First-principles data

| crystal | system | functional | remark | calculated band gap at Γ of the host cell before the molecule is added [eV] |
|---|---|---|---|---|
| amorphous-phase SnO2 | reaction Sn-O + HBr → Sn-Br + H-O of one molecule with one Sn-O bond, at one 2.04 Å bond picked for a low transition state, with the attacked Sn bonded to 6 O, and the leaving O to 3 Sn at angles of 100° and 121° to the bond | r2SCAN+rVV10 | a learned potential made the glass | 1.21 |